Calculated properties

Crystal, Symmetry, Case, Method, Remark, Result
osmium (Os), P6_3/mmc, "isolated 1.19 nm thick (10-10) slab, atomic layers: 10, termination: Os (both surfaces), as-cut outer layer spacing: 0.79 Å", r²SCAN, "this method missed its lab check on elements' work functions; magnetic here, unlike the bulk, perhaps spuriously", work function 5.10 eV
Ru(0001)-(2×2) with 0.25 ML of O in hcp sites, -, "Cl atom (in Cl2Si; bonded to Si, and to Ru of the surface) of reacted SiHCl3 (split into Cl2Si (on O and Ru), H (on Ru) and Cl (on Ru)), at a coverage of 0.99/nm²", r2SCAN on r2SCAN+rVV10 geometries, other products may be lower, "Bader charge of Cl (ground state) -0.64 e; Bader charge of Cl (with the core hole, counting its charge) -0.06 e; adsorbate's gain of Bader electrons with the core hole (which overstates the charge transfer) 0.63"
antipolar orthorhombic (Pbca) ZrO2 with Al on 6.25% of the cation sites and compensating vacancies on 1.56% of the O sites, -, "clamped to the polar phase's (111) plane at -2% biaxial strain, in its own lowest orientation, one quasi-random Zr30Al2O63 cell", r2SCAN+rVV10, not checked against measurements, shortest edge of the pseudocubic cell 5.010 Å; middle edge of the pseudocubic cell 5.052 Å; longest edge of the pseudocubic cell 5.191 Å
bare MgO(100), -, "F atom (bonded to W; one of 2 alike) of intact adsorbed WF6, coverage 0.71 per nm²", PBEsol ΔSCF on r2SCAN+rVV10 geometries, "not checked against measurements; a bond of the surface opens; less sure, as electrons probably drifted into a level that the hole pulls down", core-level F 1s binding-energy shift (relative to F bonded to W in gaseous WF6) -3.64 eV
"clean Si(001)-2×1, strained by −1.5% in its plane", -, "reaction Ge (adatom) + Si (top layer) → Ge (top layer) + Si (adatom) (an adatom's exchange into the top layer), 2.29 nm² cell", HSE06-D3(BJ)//r2SCAN+rVV10, not checked against measurements; a bare dimer is flat rather than buckled in some state; a spin crossing wasn't calculated; its electronic state is in doubt, activation barrier 1.40 eV; reverse barrier 1.11 eV
"missing oxygen atom in amorphous In-Ga-Zn oxide with In, Ga and Zn in the atomic ratio 1:2:1", -, "171-atom cell, configuration 8", HSE06 (relaxed in HSE06), a learned potential made the glass; not checked against measurements; the RPA puts such levels lower in energy; corrected for the glass's own relaxation, "transition level below conduction band (+2/0, between each charge's most stable site) 0.11 eV"
"hydroxylated (-111) surface of monoclinic ZrO2, with 4.5 bridging OH groups per nm²", -, "reaction [C6H6N]* + Ru(tmm)(CO)3 → [C6H6N]Ru(tmm)(CO)2* + CO (Ru(tmm)(CO)3 = tricarbonyl(trimethylenemethane)ruthenium) at a full inhibitor layer of aniline (bound by aniline + OH* → C6H6N* + H2O; 2.3 per nm²), less one molecule per cell,, cell footprint 1.33 nm²", ωB97M-V//r2SCAN+rVV10, not checked against measurements; the separated products may be too high, reaction energy (from the separated reactants to the separated products) 0.49 eV
*Al(CH3)2Cl2 + *RhCl2 → *Al(CH3)Cl2 + *Rh(CH3)Cl2 on the mixed Al/Rh-terminated RhAl(110) surface, -, -, rev-vdW-DF2, "this method missed its lab check; a lower path, on which other bonds change too, may exist", activation barrier from the separately adsorbed reactants 1.10 eV
amorphous TiO2 with 4.1 OH/nm², -, "reaction [C4H9S]* + Ru(EtCp)2 → EtCp* + [C4H9S]Ru(EtCp) (Ru(EtCp)2 = bis(ethylcyclopentadienyl)ruthenium) at a full inhibitor layer of butanethiol (bound by BuSH + OH* → C4H9S* + H2O; 2.7 per nm²), cell footprint 1.46 nm²", r2SCAN+rVV10, "not checked against measurements; from a constrained structure, not a true saddle; one patch of a glass that a learned potential made; the constraint may raise the top; the products lie above the transition state", transition-state energy (relative to the separated reactants) 1.14 eV
monoclinic ZrO2 (P21/c) with compensating vacancies on 3.12% of the O sites and 12.5 cat.% La successively filling adjacent cation planes perpendicular to the b axis of the polar phase, -, fully relaxed Zr28La4O62 supercell, r2SCAN+rVV10, -, effective coordination number of La 6.2; mean bond length of La 2.387 Å; effective coordination number of Zr 6.5; mean bond length of Zr 2.139 Å; effective coordination number of O 3.3; mean bond length of O 2.153 Å
"Si(OH)2F–OSiH3 + H2O (aqueous Si–O cleavage, SiO2 cluster model)", -, "in neat water with 3 additional explicit waters, associative route", DLPNO-CCSD(T)/CBS//B3LYP-D4 plus ωB97M-V/SMD solvation, this method missed its lab check; the change with temperature is unreliable, "log10 of the Eyring rate per bond in s⁻¹ (80 °C, in pure water) 2.3; log10 of the Eyring rate per bond in s⁻¹ (160 °C, in pure water) 2.5"
step in which adsorbed MoCl4 and adsorbed SiH3 react to give adsorbed MoCl3 and adsorbed SiH3Cl on Si-terminated Mo3Si(110), -, -, r2SCAN+rVV10//rev-vdW-DF2, the same calculation in rev-vdW-DF2 missed its lab check, activation barrier from the separately adsorbed reactants 0.76 eV
the second transition state in the aqueous cleavage of the Si-F bond of Si(OH)3-F by water, -, "3 further explicit waters, in pure water, associative path; at this point: Si-F breaks", B3LYP-D4/C-PCM, -, Si-F distance (bond to the leaving group) 2.201 Å; magnitude of the imaginary frequency 194 cm-1
(11-23)[1-100] symmetric tilt grain boundary in AlB2-type TiB2, -, -, r2SCAN + Landauer transport, this method missed its lab check on pure metals' clean boundaries, specific resistance 5.63 fΩ m²; mean electron reflection probability 64.1 %; Landauer conductance per area 0.1139 ×10¹⁵ S/m²
gaseous ZrF2(NMe2)⁻, -, "singlet, anion of: (dimethylamido)difluorozirconium", ωB97X-D3(BJ), -, Zr-F distance (center to ligand) 1.959 Å; Zr-N distance 2.055 Å; F-Zr-F angle 126 degrees; F-Zr-N angle 117 degrees
Pt, Fm-3m, Cd on Pt's site at the coherent twin boundary on (111), RPBE on r2SCAN geometries, not checked against measurements, "segregation energy (on the site nearest the fault plane, negative if bound) -0.039 eV; segregation energy (on the lowest site near the fault, negative if bound) -0.064 eV"